DFT results

When Zr6C4NO (space group C2/m) is calculated with HSE06, the formation energy per atom is -1.5 eV per atom.
When neutral V_Te in Ag₃Te (space group Pm3̄m, no. 221) (Ag-rich case, periodic cell with 32 atoms) is calculated with HSE06 (remark: doubtful: it includes the strain energy of another functional's geometry), the E_f is 1.1 eV.
When As substituting for Se (site 4 of 4) in LaSe2 (space group Pma2) (1 in 16) is calculated with PBEsol, the calculated energy gap between occupied and unoccupied states is 0.000 eV.
When Zr_Sc in Sc₂Pt₅Ge (space group Pbam, no. 55) (1 out of 8) is calculated with PBEsol, the substitution energy is 0.7 eV.
We ran AM05 on Fe_Nb in Nb₃S₄ (space group P6₃/m, no. 176) (1 out of 12) and found that its near-Fermi-level density of states (DOS, window half-width ≈ 0.4 eV) is 0.438 states/eV per atom, its spin polarization near EF is -3.15 %, its net spin magnetisation per cell is 2.452 μ_B and its highest spin moment of any atom is 2.531 μ_B.
When BiIn₂Sb₃Te₉ (space group Cm, no. 8) is calculated with r²SCAN+D3(BJ), the formation energy per atom is -0.2 eV per atom.
We ran HSE06 on Ga₁₄Se₇Bi₂Te₁₂ (space group P1, no. 1) (middle pair) and found that its calculated maximum bandgap in the neighbourhood of the Fermi energy is 1.452 eV and its calculated energy gap between occupied and unoccupied states is 0.000 eV.
When the Pd₆AuZn₂(010) surface (space group Fmmm, no. 69) (10.9 Å thin film) is calculated with HSE06, the calculated energy band gap is 0.0 eV.